matlockite-type lead fluorobromide by HSE06+D3 => enthalpy of formation -1.74 eV/atom
Ca2RuBr6 [P-31m] by r2SCAN => enthalpy of formation -1.49 eV/atom
Li2Ba3CuAs3 [P3m1] by r2SCAN => enthalpy of formation -1.07 eV/atom
MgI3(SCN) [Pmn2_1] by r²SCAN+rVV10 => enthalpy of formation -0.33 eV/atom